| formula | symmetry | case | functional | result |
|---|---|---|---|---|
| V2Pb | I4/mmm | - | HSE06 | average DOS within approximately ±0.2 eV of the Fermi level 0.465 states/eV per atom; average v_F 4.066 10⁵ m/s; Voigt–Reuss–Hill shear modulus 58.83 GPa; E_Hill 156.1 GPa; elastic tensor component C11 229.7 GPa; elastic tensor component C12 148.8 GPa |
| rock-salt strontium oxide | Fm-3m | uniaxial strain ε = +0.75% along [001] | PBEsol | wavenumber of the lowest-lying optical phonon at the Brillouin zone centre (negative if imaginary) 186.1 cm⁻¹ |
| ordered AlP0.25As0.25Sb0.5 | R3m | - | LDA | formation energy -0.3 eV atom⁻¹ |
| ordered Sr0.5Ca0.5I2 | P2/m | under biaxial strain of -2% in the (100) plane | rev-vdW-DF2 | energy difference ΔE with respect to the unstrained lattice 3.356 meV per atom; mean in-plane stress σ_∥ (positive = tensile) -0.646 GPa |
| YBiO2S | P3m1 | - | MACE-MPA-0+D3(BJ) (machine-learned potential) | elastic tensor component C44 75.56 GPa; VRH Poisson's ratio 0.296; polycrystalline P-wave velocity 5.200 km s⁻¹; polycrystalline shear wave velocity 2.799 km s⁻¹; θ_D from elastic constants 359.6 K |
| Hf4AuSiC2 | P-6m2 | - | PET-MAD-S 1.6 (machine-learned potential) | elastic tensor component C44 78.57 GPa; VRH Poisson's ratio 0.295; polycrystalline P-wave velocity 4.466 km s⁻¹; polycrystalline shear wave velocity 2.408 km s⁻¹; θ_D from elastic constants 318.2 K |
| Ga3BP4 | P-4m2 | - | MACE-MPA-0+D3(BJ) (machine-learned potential) | wavenumber of the lowest-lying optical phonon at the Brillouin zone centre (negative if imaginary) 77.98 cm⁻¹ |
| Ta2VMnCo2 | C2/m | - | MACE-MPA-0 (machine-learned potential) | bulk modulus K 198 GPa |